First-principles data

rev-vdW-DF2//r2SCAN+rVV10 predicts that the reaction B2H6(g) → BH3* + BH3(g) (dissociative adsorption) at two bonded surface atoms (bare Ge and bare Ge) on Ge(110) with H termination away from the reaction site (1.36 nm² cell) (remark: not checked against measurements) has a binding energy before reaction (negative if bound) of -0.25 eV, a reaction energy from separated reactants to separated products of 1.07 eV and a reaction energy at the most stable site found, from separated reactants to separated products of 1.17 eV.
RPBE//r2SCAN+rVV10 predicts that the reaction SiH2Cl2(g) → SiHCl2* + H* (dissociative adsorption) at neighbouring atoms of two dimers in one row (bare Ge and bare Ge) on unpassivated, adsorbate-free Si(001) surface, 2×1 (2.36 nm² cell) (remark: not checked against measurements) has a binding energy before reaction (negative if bound) of 0.19 eV.
rev-vdW-DF2//r2SCAN+rVV10 gives the reaction Ga(CH3)3(g) → Ga(CH3)2* + CH3* (dissociative adsorption; Ga(CH3)2 goes to the Si rest atom and CH3 to the Si adatom) at an adatom and the nearest rest atom (bare Si and bare Si) on clean Si(111)-2×2 with adatoms (1.54 nm² cell) (remark: not checked against measurements) an initial-state adsorption energy ΔE_ads (negative if energetically favourable) of -0.99 eV and a reaction energy relative to the separated reactants of -2.33 eV.
HSE06-D3(BJ)//r2SCAN+rVV10 gives the reaction MoO2Cl2 → MoO2Cl* + Cl* (dissociative adsorption) on bare β-Ga2O3(010) surface (1.37 nm² cell) (remark: not checked against measurements) a binding energy before reaction (negative if bound) of -3.25 eV, a reaction energy relative to the separated reactants of -3.60 eV and a best-site reaction energy, separated reactants to product (best of the sites found) of -4.82 eV.
rev-vdW-DF2//r2SCAN+rVV10 gives the reaction SiCl2(g) + CH3* → CH2(SiHCl2)* (insertion in a surface bond) at a surface Si atom at a step's edge on otherwise hydrogen-terminated 4H-SiC(000-1) surface with steps one bilayer high (a neighbouring Si bears H, 2.62 nm² cell) (remark: not checked against measurements) a binding energy before reaction (negative if bound) of -0.64 eV and a reaction energy relative to the separated reactants of -1.61 eV.
HSE06-D3(BJ)//r2SCAN+rVV10 gives the etch step (*O)TiF3 + HF(g) → *OH + TiF4(g) (HF breaking the last Ti-O back bond; once the site has reacted with 2 HF; Ti in place of the reacting Si atom; the site also has a dative bond to *OH) on α-cristobalite SiO2(101) with 4.9 single silanols per nm² (1.63 nm² cell) (remark: not checked against measurements) a binding energy of the reactant to the surface (negative if bound) of -0.53 eV, a reaction energy from separated reactants to separated products of 0.44 eV, a reaction energy from separated reactants to separated products at the most favorable site found of 0.29 eV and a final-state energy relative to the separated reactants (products still adsorbed) of -0.12 eV.
RPBE//r2SCAN+rVV10 predicts that the reaction OH* + EtSH → SEt* + H2O (surface group's replacement) on hydroxylated hexagonal La2O3(0001) surface with 10.0 OH/nm² (1.20 nm² cell) (remark: not checked against measurements) has a binding energy before reaction (negative if bound) of 0.08 eV.
HSE06-D3(BJ)//r2SCAN+rVV10 with a ωB97M-V cluster correction predicts that the reaction N-SiH2(NEt2)* + NH2 → N-SiH(NEt2)* + NH3 (hydrogen abstraction by a radical; following N-H* + SiH2(NEt2)2 → N-SiH2(NEt2)* + HNEt2; the grafted Si is bonded to one NH of the surface) on β-Si3N4(0001) (NH2: 6.0/nm², NH: 6.0/nm²) (1.50 nm² cell) (remark: not checked against measurements; no other adsorption site was searched) has an initial-state adsorption energy ΔE_ads (negative if energetically favourable) of -0.23 eV.
HSE06-D3(BJ)//r2SCAN+rVV10 predicts that the reaction N-H* + Hf(NMe2)4 → N-Hf(NMe2)3* + HNMe2 (first ligand exchange) on GaN(10-10) with NH2 on every surface Ga and H on every surface N, one per atom (0.99 nm² cell) (remark: not checked against measurements) has a binding energy before reaction (negative if bound) of -1.23 eV, a reaction energy from separated reactants to separated products of -0.98 eV, a reaction energy at the most stable site found, from separated reactants to separated products of -1.06 eV, a reaction energy excluding product desorption (separated reactants to adsorbed products) of -1.13 eV and an energy cost of desorbing the gaseous product from the surface of 0.15 eV.
HSE06-D3(BJ)//r2SCAN+rVV10 predicts that the reaction Si2H6(g) → Si2H5* + H* (dissociative adsorption; Si2H5 goes to the Ge atom and H to the Ga atom) at the two atoms of one dimer (bare Ge and bare Ga) on unpassivated, adsorbate-free Ge(001) surface, 2×1 (2.56 nm² cell) (remark: not checked against measurements) has a binding energy before reaction (negative if bound) of -0.74 eV and a reaction energy relative to the separated reactants of -1.36 eV.
rev-vdW-DF2//r2SCAN+rVV10 gives the ligand transfer F* + Hacac → acac* + HF, which hands acac to the added Al atom (originally bonded to 5 F) on (01-12) face of α-AlF3 after addition of one AlF3 formula unit (1.92 nm² cell) (remark: not checked against measurements) an initial-state adsorption energy E_ads (negative values indicate binding) of -2.00 eV, a reaction energy from the separated reactants to the separated products of -0.58 eV, an E(adsorbed products) − E(separated reactants) of -1.26 eV, a desorption energy of the gaseous reaction product of 0.68 eV and an E_rxn for the most stable form of the surface found, isolated reactants to isolated products of -0.63 eV.
r2SCAN+rVV10 predicts that the reaction N-H* + Hf(NEtMe)4 → N-Hf(NEtMe)3* + HNEtMe (first ligand exchange) on AlN(10-10), with one NH2 on each top Al and one H on each top N (0.93 nm² cell) (remark: not checked against measurements) has a binding energy before reaction (negative if bound) of -1.24 eV, a reaction energy from separated reactants to separated products of -0.70 eV, a reaction energy at the most stable site found, from separated reactants to separated products of -0.99 eV, a reaction energy excluding product desorption (separated reactants to adsorbed products) of -0.88 eV and an energy cost of desorbing the gaseous product from the surface of 0.18 eV.